{"compound": "InGaZnO4 with an amorphous structure", "system": "O atom (bonded to 1 In, 1 Ga and 1 Zn; 2.33 Å from the defect) at interstitial H (charge +1; as a hydroxyl; nearest metals Ga at 2.4 Å, Zn at 2.4 Å, Zn at 2.5 Å, Zn at 2.8 Å and Ga at 2.9 Å)", "method": "r²SCAN", "remark": "such values missed their lab check; a learned potential made the glass", "quadrupole coupling C_Q of ¹⁷O [MHz]": 4.96, "field-gradient asymmetry η": 0.50}